{"compound": "Pb2ZrO2Se2", "space_group": "I4/mmm", "method": "mBEEF", "electron effective mass [m_0]": 0.36}
{"compound": "FeCo4Zn2Sn", "space_group": "P4/mmm", "method": "DFT (PBEsol)", "formation enthalpy [eV atom⁻¹]": -0.02}
{"compound": "ordered Cu2Zn0.5Cd0.5SiS2Se2", "space_group": "P1", "system": "-0.5% strain applied along the [010] axis", "method": "DFT (PBEsol)", "reciprocal of the direction-averaged inverse hole effective mass [m_0]": 0.351, "E_strained − E_unstrained [meV per atom]": 0.146, "uniaxial stress σ (positive in tension) [GPa]": -0.417}
{"compound": "La3Ga4", "space_group": "Immm", "method": "DFT (PBEsol)", "cell volume per atom [Å3/atom]": 25.2}